| Formula | Space group | Case | Theory | Result |
|---|---|---|---|---|
| Ga₆NP₄As | R3, rhombohedral | - | PET-OMAD-S (machine-learned potential) | G_H 48.09 GPa; Young's modulus E in the Hill approximation 121.4 GPa; elastic stiffness coefficient c11 154.3 GPa; elastic stiffness coefficient c12 60.52 GPa; elastic stiffness coefficient c13 37.97 GPa; elastic stiffness coefficient c33 183.5 GPa |
| Ti₅RhSb₂ (titanium rhodium antimonide) | I4/mcm, tetragonal | (101) surface plane, 6.9 Å thick film | r²SCAN | work function Φ 3.82 eV |